Calculated properties

crystal; symmetry; system; method; remark; result
rock-salt MgO with 2 Zr for Mg and 4 Li for Mg in 16 formula units; -; lowest arrangement found, stress-free, space group C2/m, pseudocubic axes a ≤ b ≤ c; DFT (LDA); not checked against measurements; "cell length a 4.202 Å; unit-cell dimension b 4.210 Å; c-axis lattice constant 4.210 Å; cell volume divided by the number of formula units 18.62 Å^3; maximum deviation of the cell angles from 90° 0.2 degrees"
α-cristobalite SiO2(101) with 2.4 OSiMe3 and 2.4 OH per nm²; -; "N atom (in NH; bonded to H, and to C and Si of the surface; accepting an H bond from O, donating an H bond to O) of reacted NH (turned into CH4N (with CH3 from the slab, on Si)), coverage 0.61 per nm²"; HSE06 ΔSCF on r2SCAN+rVV10 geometries; "its lab check passed, but had no case like this; one of several forms of this termination; other products may be lower"; BE(N 1s) relative to E_vac of the surface prior to adsorption (single-line experimental calibration) 403.56 eV
amorphous HfO2 with an OH surface density of 6.7 per nm²; -; recoil ejection of O from the surface, O atom 3.17 Å below the topmost atom, with 3 O-Hf bonds to the surface, recoil along the outward surface normal, 1.19 nm² cell, 0 K; RPBE on r2SCAN geometries; "not checked against measurements; a learned potential made the glass"; neutral O removal energy at frozen geometry 9.15 eV
Y diffusion along the (10-12)[1-210] symmetric tilt grain boundary in hcp Ru; -; -; DFT-r2SCAN; this method missed its lab check; "diffusion activation energy along [1-210], including any defect formation 3.49 eV; diffusion activation energy along [10-1-1], including any defect formation 4.80 eV; minimum activation energy over directions, referenced to bulk diffusion -0.83 eV; activation energy in the easiest direction minus the bulk value, plus the segregation energy -2.34 eV"
SiH3CH3* → SiH2CH3* + H* on I-precovered, Si-terminated tetragonal MoSi2(112) (5.6 I/nm²); -; surface cell area 1.24 nm²; optB88-vdW//rev-vdW-DF2; "the same calculation in rev-vdW-DF2 missed its lab check on clean surfaces' barriers; the barrier may be far too high, as the path may not begin at the reactant's lowest pose; the surface itself rearranges; the layer rearranges into a higher form than its reference, and a lower one may exist; the search may have missed a lower arrangement of the layer"; ETS − E(gas-phase reactant) 0.78 eV
product complex for the gas-phase ligand-exchange reaction Ti(CH3)Cl3 + Zn(C2H5)2 → Ti(C2H5)(CH3)Cl2 + Zn(C2H5)Cl; -; singlet state; ωB97M-V//ωB97X-D3(BJ); not checked against measurements; relative enthalpy ΔH at 298 K (isolated reactants taken as zero) -50.7 kJ mol⁻¹
the reaction SiH3Cl* → SiH2Cl* + H* on Co/Si-terminated CoSi(100) precovered with 4.3 PF3 per nm²; -; 1.17 nm² cell; rev-vdW-DF2; "not checked against measurements; it may split as it lands"; energy change of the surface reaction, each species adsorbed on its own -0.02 eV
InGaZnO4 (amorphous, low density, 4.75 g/cm³); -; "O atom (bonded to 2 In and 1 Zn; to 2 In, 1 Ga and 1 Zn without the defect; 2.49 Å from the defect) at an O vacancy (charge +2; the missing O was bonded to 1 In and 3 Zn; nearest metals Zn at 2.0 Å, Zn at 2.5 Å, In at 2.5 Å, Zn at 2.9 Å and Zn at 3.2 Å)"; HSE06 on r2SCAN geometries; "such values missed their lab check; a learned potential made the glass"; ¹⁷O QCC (C_Q) 5.72 MHz
the reaction CH3OH* → CH3O* + H* on Mo(321) precovered with 3.6 N(CH3)2 per nm²; -; 1.11 nm² cell; r2SCAN+rVV10//rev-vdW-DF2; the same calculation in rev-vdW-DF2 missed its lab check on clean surfaces' barriers; "Ea from the adsorbed reactant 0.19 eV; reverse reaction barrier with respect to separately adsorbed products 2.25 eV; TS energy shift, covered minus clean surface, gas-referenced 0.52 eV"
one bromine atom introduced into the amorphous TiSi structure; -; single periodic cell, energetically preferred site, surrounded by Ti at 2.49, 2.51, 2.55, 2.60, 2.68 Å; DFT-r2SCAN; "a most stable site has a host atom moved to another place, and a lower one may have been missed; a learned potential made the glass"; "Bader charge on Br -0.84 e; approximate partial molar volume of bromine (per atom) 21.7 Å^3; max. host atom displacement (Si moves most) 1.98 Å"
HfO2 (polar orthorhombic Pca2₁) doped with Ca on 6.25% of the cation sublattice and charge-balanced by vacancies on 3.12% of O sites; -; (111)-oriented film at -2% biaxial strain, single Hf30Ca2O62 special quasirandom structure, lowest unconstrained polarization-switching path found for 32 formula units; r2SCAN+rVV10; not checked against measurements; transition-state energy for polarization switching, relative to the initial polar state 26.2 meV per formula unit
a-Ga-Zn-O (cation ratio Ga:Zn = 2:1); -; "Ga atom (bonded to 4 O; 3.13 Å from the defect) at interstitial H (charge +1; as a hydroxyl; nearest metals Ga at 2.4 Å, Zn at 2.5 Å, Ga at 2.6 Å, Ga at 3.0 Å and Ga at 3.1 Å)"; HSE06 on r2SCAN geometries; "such values missed their lab check; a learned potential made the glass"; gallium-71 quadrupolar coupling C_Q -9.1 MHz
Al(CH3) adsorbed on Al/Ir-terminated IrAl(110) precovered with 9.8 Al per nm²; -; 1.02 nm² cell; r2SCAN+rVV10//rev-vdW-DF2; "the same calculation in rev-vdW-DF2 missed its lab check on clean surfaces; an adsorbed state may be short-lived; the search may have missed a lower arrangement of the layer"; "E_form (ref. Al(s), CH4(g), H2(g)) -0.46 eV; adsorption energy penalty vs. the clean surface (positive = weaker binding) 0.96 eV"
neodymium- and tantalum-doped TiO2 anatase (1 Nd and 1 Ta in place of titanium in 16 formula units); -; stress-free Pm cell, most stable ordering found, in the frame of the ideal anatase cell with a ≤ b; DFT (LDA); "the same calculation in r2SCAN+rVV10 missed its lab check; functionals disagree on whether it's polar; the cell is polar, so this may be a frozen ferroelectric's response"; "soft-mode frequency (E ∥ a) 265 cm⁻¹; soft TO mode frequency for E ∥ b 18 cm⁻¹; wavenumber of the soft transverse optical phonon polarised along c 307 cm⁻¹; soft-mode fraction of the ionic dielectric constant along a 0.30; proportion of the ionic dielectric response along b arising from the soft phonon 0.83; soft-mode share of the c-axis lattice permittivity 0.38"
β-Ga2O3; C2/m; Be on Ga's site, tetrahedral Ga site, charge +1, no free-carrier scattering, averaged over directions; HSE06 (partly with r2SCAN force constants) + T-matrix and Boltzmann transport; "the same calculation in r2SCAN missed its lab check on dopants that give free carriers; the defect's scattering is probably a little low"; "κ_lat(300 K) at a defect concentration of 1×10¹⁷ cm⁻³ 16.2 W/m-K; κph (T = 300 K, n_def = 1 × 10¹⁸ cm⁻³) 16.2 W/m-K; lattice thermal conductivity at 300 K for a defect concentration of 1 × 10¹⁹ cm⁻³ 15.7 W/m-K; lattice thermal conductivity at 300 K for a defect concentration of 1 × 10²⁰ cm⁻³ 12.8 W/m-K; phononic thermal conductivity at 300 K with 1 × 10²¹ defects per cubic centimetre 6.76 W/m-K"
gaseous Ge(SiCl3)Cl3; -; name: trichloro(trichlorosilyl)germane; binary-encounter-Bethe (BEB) theory on G0W0 levels//ωB97X-D3(BJ); not checked against measurements; "total ionisation cross section σ_ion for 12 eV electrons 0.135 Å²; total ionisation cross section σ_ion for 15 eV electrons 2.89 Å²; total ionisation cross section σ_ion for 20 eV electrons 9.27 Å²; total ionisation cross section σ_ion for 30 eV electrons 17.8 Å²; total ionisation cross section σ_ion for 50 eV electrons 24.4 Å²; total ionisation cross section σ_ion for 70 eV electrons 25.3 Å²"
C on Si's site with added H near the interface of pseudomorphic Si0.75Ge0.25 on Si(001); -; 3.4 angstroms inside the Si0.75Ge0.25 from interface 1; DFT-HSE06; "one site in one model; this method missed its lab check"; isotropic part of the 29Si hyperfine tensor at the atom with the largest spin, charge state 0 -137.4 MHz
planar-constrained hexagonal h-AlN doped with Zr on 6.25% of cation sites and charge-balanced by 2.08% cation vacancies; -; in-plane lattice fixed to that of wurtzite (0001) at -2% biaxial strain, one Al44Zr3N48 special quasirandom structure; r2SCAN+rVV10; not checked against measurements; energy referenced to the wurtzite film 471.9 meV per formula unit
cleavage of the Ti-O bond in TiF3-OSi(OH)3 (a model cluster for Ti silicate) by aqueous HCl; -; 3 additional explicit water molecules, 1 M preassociated etchant, incoming ligand binds to the metal first; ωB97M-V/C-PCM//B3LYP-D4; "this method missed its lab check; the change with temperature is unreliable; rough, as its top isn't a saddle; the metal has fewer neighbors than in many solids, so may react far more easily than its film; the metal may hold too few waters; ωB97M-V's barriers on metals are below measured ones; forms with a further bridge, which can be much lower, were left out"; base-10 logarithm of the per-bond Eyring rate in s⁻¹ at 80 °C and a pre-associated etchant concentration of 1 mol L⁻¹ 5.7
P-4m2 phase of InAlP2 with germanium substituted for 6.25% of its aluminum atoms (6.8×10²⁰ dopants per cm³); -; chemically ordered alloy, periodic neutral impurities, r2SCAN lattice of the undoped host, spin-orbit coupling neglected; LAK on r2SCAN geometries; "not checked against measurements; other states lie between the host-like edges"; theoretical Δ(EC − EV) on doping for the host-like band edges -0.010 eV
HfAl2O5 with an amorphous structure; -; reaction Hf-O + HCl → Hf-Cl + H-O of one molecule with one Hf-O bond, for one 2.07 Å bond chosen as representative, with 7 O around the Hf under attack and 1 Al plus 2 Hf around the leaving O, at 109° and 114° to the bond; r2SCAN+rVV10; "this method missed its lab check on reaction energies; a learned potential made the glass; other bonds change too; the search is unsure in glasses with a metal; the molecule falls apart with no barrier; the attacked bond doesn't fully break"; overall reaction energy from the free gas molecule and guest-free glass to the product (negative if downhill) 1.75 eV
the reaction Hf(CH3)2* + H* → Hf(CH3)* + CH4* on Si-terminated HfSi(210) (axes b < c < a); -; -; harmonic transition-state theory on RPBE//rev-vdW-DF2; "the saddle is only one stage's, and another may be higher; a lower minimum lies just before the saddle; DFT didn't follow the whole path"; "log₁₀(k1/s⁻¹), forward step, per site with θ = 1 for each adsorbed reactant, T = 200 °C 2.8; log₁₀(k1/s⁻¹), forward step, per site with θ = 1 for each adsorbed reactant, T = 300 °C 4.6; log₁₀(k1/s⁻¹), forward step, per site with θ = 1 for each adsorbed reactant, T = 400 °C 5.9"
Ge(100)-(2×1), with one Cl on each dimer atom, after replacing 6.3 Cl per nm² by F; -; removal of one surface atom as GeF2(g), 1.28 nm² cell; rev-vdW-DF2//r2SCAN+rVV10; "not checked against measurements; an upper bound"; E_rem, lowest value among the sites found, any ligands sourced from the surface 1.84 eV
2H-WSe2; P63/mmc; vacancy of W next to interstitial H, 2H polytype, at the measured lattice, charge -2, Cs but nearly C2v symmetry, local vibrational mode: the 2nd highest of 3, an asymmetric W-H-W stretch; DFT-HSE06; -; harmonic frequency 1168 cm⁻¹